* InAlO3 (space group R3c), +1% biaxial strain in the (11-20) plane: DFT (PBEsol) hole mass (harmonic mean over directions) 2.530 m_e, energy relative to the unstrained cell 1.824 meV/atom, mean in-plane stress, positive in tension 3.135 GPa
* ilmenite-type CaSnO3, at 12 GPa: PBE+D3(BJ) electron effective mass 0.39 m_e
* Co3NiSi8 (space group R-3m), +3% biaxial strain in the (0001) plane, other dimensions held: PW91 density of states within about 0.4 eV of the Fermi level 0.322 states/eV per atom
* low kalsilite (KAlSiO4), +2% biaxial strain in the (0001) plane, other dimensions held: HSE06@PBE calculated smallest direct gap 6.221 eV